Computed values

- GdNi4Al (Cmmm): DFT-r2SCAN crystallographic density D<sub>x</sub> 8.31 g/cm3, signed distance to the hull of all other phases (positive above) -25 meV atom⁻¹, E<sub>coh</sub> 4.84 eV/atom, DOS(E<sub>F</sub>) 0.44 per eV per atom
- Ba<sub>4</sub>Ni<sub>2</sub>Zn (P-3m1): DFT-PBEsol crystallographic density D<sub>x</sub> 4.85 g/cm3, signed distance to the hull of all other phases (positive above) 1 meV atom⁻¹, DOS(E<sub>F</sub>) 1.08 per eV per atom
- Y<sub>4</sub>Ga<sub>3</sub>Si (Pmm2): DFT-r2SCAN crystallographic density D<sub>x</sub> 5.27 g/cm3, signed distance to the hull of all other phases (positive above) 2 meV atom⁻¹, E<sub>coh</sub> 4.52 eV/atom, DOS(E<sub>F</sub>) 0.49 per eV per atom
- Ni<sub>2</sub>AuAl (P4/mmm): DFT-r2SCAN crystallographic density D<sub>x</sub> 11.08 g/cm3, signed distance to the hull of all other phases (positive above) 71 meV atom⁻¹, E<sub>coh</sub> 4.39 eV/atom, DOS(E<sub>F</sub>) 0.50 per eV per atom
- Y<sub>3</sub>MnAu<sub>5</sub> (R-3): r2SCAN+rVV10 crystallographic density D<sub>x</sub> 11.58 g/cm3, signed distance to the hull of all other phases (positive above) 19 meV atom⁻¹, E<sub>coh</sub> 4.73 eV/atom, DOS(E<sub>F</sub>) 0.55 per eV per atom
- Pb3Se4 (R-3m): r2SCAN+rVV10 crystallographic density D<sub>x</sub> 7.90 g/cm3, signed distance to the hull of all other phases (positive above) 140 meV atom⁻¹, E<sub>coh</sub> 3.31 eV/atom, DOS(E<sub>F</sub>) 0.59 per eV per atom
- BaSiTeO6 (P312): DFT-r2SCAN crystallographic density D<sub>x</sub> 5.14 g/cm3, signed distance to the hull of all other phases (positive above) 18 meV atom⁻¹, E<sub>coh</sub> 5.18 eV/atom
- Cu2HgSnTe3Se (Cm): DFT-r2SCAN crystallographic density D<sub>x</sub> 6.54 g/cm3, signed distance to the hull of all other phases (positive above) 16 meV atom⁻¹, E<sub>coh</sub> 2.82 eV/atom
- LaY<sub>2</sub>Te<sub>4</sub> (Cmcm): r2SCAN+rVV10 crystallographic density D<sub>x</sub> 5.93 g/cm3, signed distance to the hull of all other phases (positive above) 20 meV atom⁻¹, E<sub>coh</sub> 5.00 eV/atom, DOS(E<sub>F</sub>) 0.40 per eV per atom
- W<sub>31</sub>Cd (Fm-3m): DFT-r2SCAN crystallographic density D<sub>x</sub> 18.86 g/cm3, signed distance to the hull of all other phases (positive above) 76 meV atom⁻¹, E<sub>coh</sub> 7.68 eV/atom, DOS(E<sub>F</sub>) 0.42 per eV per atom
- Ag<sub>4</sub>CdSi<sub>2</sub>S<sub>7</sub> (Cc): DFT-r2SCAN crystallographic density D<sub>x</sub> 4.49 g/cm3, signed distance to the hull of all other phases (positive above) 5 meV atom⁻¹, E<sub>coh</sub> 3.57 eV/atom
- Ag<sub>8</sub>Cd<sub>3</sub>Sn<sub>4</sub>WSe<sub>12</sub>S<sub>4</sub> (Cm): r2SCAN+rVV10 crystallographic density D<sub>x</sub> 5.72 g/cm3, signed distance to the hull of all other phases (positive above) 126 meV atom⁻¹, E<sub>coh</sub> 3.32 eV/atom